## GdCrVO6 (Cc)
r2SCAN+U results
m* of holes at 18° from the c-axis: 6.0 mₑ
hole effective mass at 18° from the a* axis: 7.2 mₑ
hole effective mass along the b axis: 23 mₑ

## K3Ag(SO4)2 (P-3m1)
r2SCAN meta-GGA results
hole effective mass mh* in the (001) plane: 4.3 mₑ
hole mass parallel to the c-axis: 6.8 mₑ